DFT results

compound & case & functional & remark & result \\
\hline
reaction O2* → 2 O* on Ir(111) precovered with 1.9 hfac per nm² & 1.61 nm² cell, hfac: hexafluoroacetylacetonate & r2SCAN+rVV10//rev-vdW-DF2 & the same calculation in rev-vdW-DF2 missed its lab check on clean surfaces' barriers & activation energy from the adsorbed reactant 0.08 eV; reverse activation barrier from the separately adsorbed products 2.56 eV \\
Rh(acac)(CO)2* → Rh(acac)(CO)* + CO* step on Rh(211) with 5.6 CH3 per 100 Å² preadsorbed & 1.78 nm² cell, acac: acetylacetonate & optB88-vdW//rev-vdW-DF2 & the same calculation in rev-vdW-DF2 missed its lab check on clean surfaces' barriers & activation energy from the adsorbed reactant 0.08 eV; saddle-point energy with respect to the gaseous reactant -2.25 eV; change in transition-state energy from the clean surface, with both energies relative to the gas 1.72 eV \\